{"formula": "C₁₄H₁₄Cl₂N₄Zn", "sg": "#4", "xc": "r2SCAN+rVV10", "electron density-of-states effective mass [mₑ]": 4.2, "CB effective density of states at 300 K [per cm³]": 2.2e+20, "energy distance from the lowest conduction band to the next [eV]": 0.00, "effective mass (holes) [mₑ]": 7.5, "effective hole mass for density of states calculations [mₑ]": 8.1, "effective DOS Nv (T = 300 K) [per cm³]": 5.8e+20}
{"formula": "K₄PtO₄", "sg": "#87", "xc": "HSE06", "magnitude of the largest Pt magnetic moment within atomic spheres [μB]": 0.71, "magnitude of the largest O magnetic moment within atomic spheres [μB]": 0.32}